| crystal | symmetry | system | method | remark | result |
|---|---|---|---|---|---|
| Sr₄RhAg₃ | R3̄m, no. 166 | - | PBEsol | - | bulk modulus B_0 38 GPa |
| Co₄Ag | R3̄m, no. 166 | - | PBEsol | - | formation energy 0.23 eV/atom |
| ScGaF6 | R-3 | - | HSE06 | - | calculated band gap E_g 9.16 eV |
| SZO | Cmcm, no. 63 | applied [100]–[001] shear of +5.4% | TPSS | - | calculated band gap E_g 3.60 eV |
| Mn₃PtPdNi₇ | Pmmm, no. 47 | - | SevenNet-l3i5 (machine-learned potential) | - | G_H 68.21 GPa; Young's modulus (Voigt–Reuss–Hill average) 181.8 GPa; Voigt-Reuss-Hill Poisson ratio ν_VRH 0.332; v_L (polycrystal) 5.217 km/s; shear sound speed (polycrystalline) 2.614 km/s; elastic Debye temperature θ_D 379.6 K |
| MnCu₅ | Cmmm, no. 65 | - | MACE-MPA-0 (machine-learned potential) | - | atomic volume 12.5 Å3/atom |
| MgAl₂SnO₆ | P3̄m1, no. 164 | - | HSE06 | - | calculated E_g (direct) 1.504 eV |
| ZnInGaSe₃Te | P1, no. 1 | +1.2% [100] uniaxial strain | revM06 | - | calculated band gap E_g 3.42 eV |
| gold cyanide | R3m, no. 160 | - | r²SCAN+rVV10 | - | effective mass of electrons 0.41 m_0 |
| W₂S₃Te | - | nanosheet | PBEsol | doubtful | E_vac − E_CBM 4.20 eV |
| Sr₂AgSb | Fm3̄m, no. 225 | - | PET-OMat-S (machine-learned potential) | without LO-TO splitting | highest optical phonon frequency at Γ 110 cm⁻¹ |
| In₅GaAs₃Sb₃ | Pmm2, no. 25 | - | LAK | - | median optical transition energy 3.685 eV |
| Ta4V3W | P4/mmm | - | PBEsol | - | calculated band gap E_g 0.00 eV |
| Hf₂FeGe | Cmcm, no. 63 | - | PBEsol | - | atomic volume 16.4 Å3/atom |
| SrPbSSe | R3m, no. 160 | - | B1WC | - | calculated E_g (direct) 2.314 eV |
| HfFeRhIn | P4̄2m, no. 111 | - | MACE-MPA-0 (machine-learned potential) | - | atomic volume 16.2 Å3/atom |
| Al₆N₅P | R3, no. 146 | - | PBEsol | - | formation energy -1.20 eV/atom |
| Pd₃Ag₂Sn | Cmmm, no. 65 | - | LDA | - | density of states N(E) averaged over approximately E_F ± 0.2 eV 0.282 states/eV per atom |
| InY2Pd3 | P4/mmm | - | r2SCAN | - | formation energy -0.81 eV/atom |
| Rb₃FeH₆ | Fm3̄m, no. 225 | - | PBEsol+SOC | - | largest local magnetic moment (spin contribution) 1.118 μ_B; highest atom-resolved orbital moment m_L in absolute value 0.181 μ_B |
| Ag₂SnGeSi₂P₆ | P1, no. 1 | P1 configuration, 50% heteroatomic pairs | HISS | doubtful: it includes the strain energy of another functional's geometry | relative energy vs. the P1 ordering with 71% heteroatomic pairs -1.739 meV atom⁻¹ |
| Rb₃CoH₆ | Fm3̄m, no. 225 | +2.4% biaxial strain parallel to (111) | HSE06 | - | strong-absorption onset (α = 10 μm⁻¹) 5.192 eV; power reflection coefficient at 589 nm 8.132 %; refractive index at 589 nm 1.798; absorption index k at 589 nm 0.000; refractive index at 193 nm 1.952; absorption index k at 193 nm 1.186 |
| C₃₆H₃₀O₆ | P1̄, no. 2 | - | HSE06+D3 | - | calculated E_g (direct) 1.851 eV |
| Zr₂S₃ | C2/m, no. 12 | - | optPBE-vdW | - | power reflection coefficient at 589 nm 26.67 %; refractive index at 589 nm 1.776; absorption index k at 589 nm 1.408; refractive index at 193 nm 2.099; absorption index k at 193 nm 2.012 |
| InNbS3 | P21/m | -0.5% biaxial strain in the (100) plane | LDA | - | density of states N(E) averaged over approximately E_F ± 0.2 eV 0.215 states/eV per atom |
| HfZr₃O₈ | P4̄m2, no. 115 | - | r2SCAN | - | calculated E_g (direct) 4.691 eV |
| Rb3K3Cd6AsP5 | P31m | - | HSE06 | - | atomic volume 29.7 Å3/atom |
| BaSrBi₄O₈ | Cm, no. 8 | - | RS-DDH | - | calculated E_g (direct) 4.192 eV |
| Ag₃AuSe₂ | R32, no. 155 | - | PBEsol | - | density of states N(E) averaged over approximately E_F ± 0.2 eV 0.065 states/eV per atom |
| Tc₃Si₂Te₆ | P3̄1c, no. 163 | - | MS0 | doubtful: it includes the strain energy of another functional's geometry | formation energy 0.05 eV/atom |
| AgF₂H | R3̄m, no. 166 | - | PBEsol | - | elastic modulus C33 71.94 GPa; elastic modulus C44 3.49 GPa; Voigt-Reuss-Hill Poisson ratio ν_VRH 0.468; v_L (polycrystal) 3.364 km/s; shear sound speed (polycrystalline) 0.820 km/s; elastic Debye temperature θ_D 116.1 K |
| B4 magnesium selenide | - | - | PET-MAD-S 1.6 (machine-learned potential) | - | atomic volume 26.4 Å3/atom |